DFT results

LiSc2O3H (space group Immm, No. 71) | HSE | computed band gap: 2.91 eV
CdAsP (space group P3m1, No. 156) | GGA-PBEsol (remark: without LO-TO splitting) | highest zone-center phonon frequency: 290 cm-1
W2Ru2CN (space group Imm2) | PET-OMAD-S (machine-learned potential) | shear modulus (Hill average): 117.6 GPa | Young's modulus (Hill average): 313.6 GPa | Poisson's ratio (Hill average): 0.333 | longitudinal speed of sound in a polycrystal: 5.806 km/s | transverse speed of sound in a polycrystal: 2.903 km/s | elastic Debye temperature: 425.6 K
Mo2Ru (space group P-3m1, No. 164) | PET-MAD-S 1.6 (machine-learned potential) | volume: 15.0 Å³/atom